Calculated properties

| crystal | symmetry | theory | electron density of states mass [m_e] | effective density of conduction states at 300 K [per cm³] | distance to the next conduction band [eV] | hole mass [m_e] | hole density of states mass [m_e] | effective density of valence states at 300 K [per cm³] |
|---|---|---|---|---|---|---|---|---|
| Ba3(AsO4)2 | R-3m, No. 166 | r2SCAN | 0.44 | 7.2e+18 | 0.67 | 3.9 | 6.1 | 3.7e+20 |
| sodalite-type Li4Ga3Si3O12Cl | - | r2SCAN | 0.51 | 9.2e+18 | 1.68 | 23 | 27 | 3.6e+21 |
| Ta2Si2O8(SO4) | Cc, No. 9 | r2SCAN | 7.9 | 5.6e+20 | 0.02 | 4.4 | 6.1 | 3.8e+20 |
| ordered CuGaSe1.5S0.5 | C2, No. 5 | r2SCAN | 0.11 | 9e+17 | 1.38 | 0.63 | 0.77 | 1.7e+19 |